Simulation summary

HSE06 with spin-orbit coupling predicts that LiTl2CuSiTe4 [P1] has an E_g,dir − E_g (HSE06+SOC) of 0.03 eV and a HSE06 band gap reduction due to spin-orbit coupling of 0.27 eV.
DFT-r2SCAN gives Ga3Th4La3 [P-1, no. 2] an E_f of -0.4 eV/atom.
DFT-r2SCAN predicts that LiCuMnSe2 [P3m1] has a magnetization allowing for noncollinear spins of 0.00 T and a m_net per magnetic atom (spins free to rotate) of 0.00 Bohr magnetons.
r2SCAN+U gives RbLiFe2O4 [P-62c] an E_f of -1.8 eV/atom.